Computed values

- cubic Sr2Sn (space group Fm-3m, cubic): r2SCAN meta-GGA mass density 3.801 g/cm3, average nearest-neighbor distance ⟨dNN⟩ 3.468 Å, lattice constant a 8.009 Å, mean distance between the tin site and the 8 closest atoms 3.468 Å [experiment: Sr2Sn (NiSiTi type, Pnma): density = 4.29 g/cm³ (X-ray diffraction)]
- zinc-blende GaN (space group F-43m, cubic), (110) biaxial strain, ε = +1.2%: r2SCAN meta-GGA mass density 6.005 g/cm3, average nearest-neighbor distance ⟨dNN⟩ 1.954 Å, shortest N nearest-neighbour distance 1.954 Å, first-shell N bond distance (max.) 1.965 Å, strain along the (110) plane normal -0.626 % [experiment: unstrained GaN (zincblende, F-43m): density = 6.095 g/cm³]